Simulation summary

Within PBEsol ΔSCF on r²SCAN+rVV10 geometries, a surface Rh atom (bonded to 9 Rh, and to Mo of the adsorbate; 0.1 Å above the adsorbate-free surface's top heavy atom) beside reacted MoOCl4 (split into Cl2MoO (on Rh) and 2 × Cl (on Rh)) on clean Rh(111) surface (adsorbed at a surface density of 1.01 × 10¹⁴ per cm²) (remark: its lab check passed, but had no case like this; other products may be lower) is found to have a BE(Rh 3d5/2) relative to the Fermi edge with single-line experimental calibration of 307.29 eV and a Rh 3d5/2 CLS relative to the substrate component of 0.08 eV.